Task: estimate the SevenNet-l3i5 (machine-learned potential) result for Ni6GeTe2 [I4mm].
Answer: modulus of rigidity (Hill average) 28.53 GPa, polycrystalline Young's modulus (Hill) 78.28 GPa, C11 142.5 GPa, C12 70.14 GPa, C13 88.90 GPa and C33 135.0 GPa

Q: What does SevenNet-0 (machine-learned potential) give for Co2 Mg1 Nb1 [Fm-3m, No. 225]?
A: The modulus of rigidity (Hill average) is 40.69 GPa, the polycrystalline Young's modulus (Hill) is 113.1 GPa, the C11 is 231.9 GPa, the C12 is 140.5 GPa, the C44 is 37.63 GPa and the ν_VRH is 0.390.

Q: What does DFT-PBEsol give for Si5 Sn2 [C2/m, No. 12]?
A: The modulus of rigidity (Hill average) is 45.14 GPa, the polycrystalline Young's modulus (Hill) is 112.0 GPa, the ν_VRH is 0.241, the Vickers hardness (empirical model) is 6.816 GPa, the longitudinal wave velocity of the polycrystalline aggregate is 5.911 km/s and the aggregate shear-wave velocity V_S is 3.453 km/s.

Q: What does PET-OMat-S (machine-learned potential) give for Ge1 La1 P1 Ru2 [I4mm, No. 107]?
A: The modulus of rigidity (Hill average) is 73.69 GPa, the polycrystalline Young's modulus (Hill) is 183.1 GPa, the C11 is 242.6 GPa, the C12 is 104.7 GPa, the C13 is 69.41 GPa and the C33 is 143.8 GPa.

Task: estimate the PET-OMat-S (machine-learned potential) result for Si2GeC2 [Cm].
Answer: modulus of rigidity (Hill average) 119.7 GPa, polycrystalline Young's modulus (Hill) 285.8 GPa, highest zone-center phonon frequency of the computed cell 790.3 cm-1, ΔH_mix relative to Ge3C2 (Imm2) and Si3C2 (Imm2) -28.79 meV/atom, ν_VRH 0.194 and Vickers hardness (empirical model) 18.07 GPa

Task: estimate the rVV10 result for Rh1 S3 Sb1 [P21/m, No. 11].
Answer: modulus of rigidity (Hill average) 18.55 GPa, polycrystalline Young's modulus (Hill) 48.65 GPa and ν_VRH 0.311

Q: What does DFT-PBEsol give for Br1 Cs2 N3 [P4/mbm, No. 127]?
A: The modulus of rigidity (Hill average) is 8.74 GPa, the polycrystalline Young's modulus (Hill) is 22.23 GPa, the C11 is 28.02 GPa, the C12 is 12.12 GPa and the C13 is 9.46 GPa.

Q: What does SevenNet-0 (machine-learned potential) give for Hf1 O4 Sn1 [Cmmm, No. 65]?
A: The modulus of rigidity (Hill average) is 85.13 GPa, the polycrystalline Young's modulus (Hill) is 220.9 GPa, the ν_VRH is 0.297, the longitudinal wave velocity of the polycrystalline aggregate is 6.112 km/s, the aggregate shear-wave velocity V_S is 3.283 km/s and the elastic Debye temperature θ_D is 468.3 K.

Q: What does PET-OMAD-S (machine-learned potential) give for Au4 Pd2 Ti1 [C2/m, No. 12]?
A: The modulus of rigidity (Hill average) is 58.43 GPa, the polycrystalline Young's modulus (Hill) is 157.8 GPa, the ν_VRH is 0.351, the longitudinal wave velocity of the polycrystalline aggregate is 4.026 km/s, the aggregate shear-wave velocity V_S is 1.931 km/s and the elastic Debye temperature θ_D is 257.2 K.

Task: estimate the MEAM (force field) result for Pd2 Y3 [P4/mbm, No. 127].
Answer: modulus of rigidity (Hill average) 53.31 GPa, polycrystalline Young's modulus (Hill) 134.8 GPa, C11 159.9 GPa, C12 59.17 GPa, C13 76.34 GPa and C33 119.0 GPa

Q: What does MACE-MPA-0 (machine-learned potential) give for Nb1 Ni8 Rh4 W3 [I4/mmm, No. 139]?
A: The modulus of rigidity (Hill average) is 107.7 GPa, the polycrystalline Young's modulus (Hill) is 283.1 GPa, the highest zone-center phonon frequency of the computed cell is 250.7 cm-1, the ΔH_mix relative to WRhNi2 (P4/mmm) and NbRhNi2 (P4/mmm) is -8.764 meV/atom, the ν_VRH is 0.314 and the longitudinal wave velocity of the polycrystalline aggregate is 5.716 km/s.

Task: estimate the PET-OMat-S (machine-learned potential) result for Al3 Ir1 Ni2 Y3 [P-62m, No. 189].
Answer: modulus of rigidity (Hill average) 22.63 GPa, polycrystalline Young's modulus (Hill) 62.89 GPa, C11 126.7 GPa, C12 67.48 GPa, C13 92.06 GPa and C33 99.51 GPa

Task: estimate the PET-OMat-S (machine-learned potential) result for La4 S1 Se3 [Pm-3m, No. 221].
Answer: modulus of rigidity (Hill average) 25.53 GPa, polycrystalline Young's modulus (Hill) 67.99 GPa, highest zone-center phonon frequency of the computed cell 201.1 cm-1, ΔH_mix relative to LaS (Fm-3m) and LaSe (Fm-3m) 14.27 meV/atom, ν_VRH 0.332 and longitudinal wave velocity of the polycrystalline aggregate 4.051 km/s

Q: What does MACE-MPA-0 (machine-learned potential) give for TaCoCuAl [P4mm]?
A: The modulus of rigidity (Hill average) is 79.37 GPa, the polycrystalline Young's modulus (Hill) is 207.7 GPa, the C11 is 252.5 GPa, the C12 is 133.3 GPa, the C13 is 142.7 GPa and the C33 is 289.4 GPa.

Task: estimate the MEAM (force field) result for Ni1 Pd2 [I4/mmm, No. 139].
Answer: modulus of rigidity (Hill average) 59.37 GPa, polycrystalline Young's modulus (Hill) 161.3 GPa, C11 289.9 GPa, C12 122.2 GPa, C13 163.8 GPa and C33 227.9 GPa

Q: What does MACE-MPA-0+D3(BJ) (machine-learned potential) give for Be1 Te2 Zn1 [Pna21, No. 33]?
A: The modulus of rigidity (Hill average) is 26.06 GPa, the polycrystalline Young's modulus (Hill) is 67.75 GPa, the ν_VRH is 0.300, the longitudinal wave velocity of the polycrystalline aggregate is 4.104 km/s, the aggregate shear-wave velocity V_S is 2.194 km/s and the elastic Debye temperature θ_D is 248.6 K.